Simulation summary

crystal, symmetry, theory, remark, net magnetic moment μ [μ_B/atom]
Ra3Ge4Se, I4/mcm, r2SCANh, -, 0.00
InPtPdNa₂, P2/m, r2SCAN+rVV10, -, 0.00
Ir₄Re₃, P6₃/m, r²SCAN, -, 0.00
Sb₂As₂OSe₂S₃, P2₁, r2SCAN+D4, -, 0.00
IrRu₃, Pm3̄m, r²SCAN, -, 0.00
Al3VO6, P-1, r2SCAN+U, -, 0.00
AlRb₃O₃, P2₁/c, r²SCAN, -, 0.00
NiNaSi₂O₆, C2/c, r²SCAN, the magnetic order is undecided, 0.10
Mn3O, P4/nmm, r²SCAN, the magnetic order is undecided, 1.11
Ta₂HfO₇, Cm, r²SCAN, -, 0.00
La₂SrO₄, Pnma, r²SCAN, -, 0.00
Mo₃Hg₂Br₈, P1̄, r2SCAN+rVV10, -, 0.00
Gd12Al17Si3O45N3, P1, r²SCAN, the magnetic order is undecided, 0.17
GaAl3O6, Cm, HSEsol, -, 0.00
In₂Cs₂Sb₂As, P2₁/c, PBEsol, -, 0.00
Zn₁₄AgTlS₁₆, P3m1, r2SCANh, -, 0.00